{"formula": "La2NbAsO8", "sg": "No. 119", "case": "(100)-plane biaxial strain: +1%", "xc": "r2SCAN", "volume [A^3/atom]": 16.0}
{"formula": "InCdBiCl6", "sg": "P312", "xc": "HSE06", "volume [A^3/atom]": 33.1}
{"formula": "Zr2GaC", "sg": "R-3m", "xc": "PBEsol", "volume [A^3/atom]": 16.5}
{"formula": "ordered Li3As0.5P0.5", "sg": "No. 187", "xc": "PBEsol", "volume [A^3/atom]": 15.0}
{"formula": "PtAlSn", "sg": "No. 216", "xc": "r2SCAN+rVV10", "volume [A^3/atom]": 19.4}
{"formula": "ZrNb2Al", "sg": "No. 123", "xc": "PBEsol", "volume [A^3/atom]": 18.1}
{"formula": "ordered Mg0.5Cd0.5GeP2", "sg": "No. 82", "xc": "PET-OMAD-S (machine-learned potential)", "volume [A^3/atom]": 22.0}
{"formula": "Li3CuAg2At6", "sg": "No. 157", "xc": "PET-MAD-S 1.6 (machine-learned potential)", "volume [A^3/atom]": 36.2}
{"formula": "LiScBr4", "sg": "No. 10", "xc": "LDA", "volume [A^3/atom]": 24.8}
{"formula": "CaPtAs2O8", "sg": "No. 12", "case": "(001)-plane biaxial strain: +1%", "xc": "PBE0", "volume [A^3/atom]": 13.3}
{"formula": "LuSbSe", "sg": "No. 139", "xc": "HSE06", "volume [A^3/atom]": 24.4}
{"formula": "In2AuAg", "sg": "No. 225", "xc": "r2SCAN", "volume [A^3/atom]": 20.7}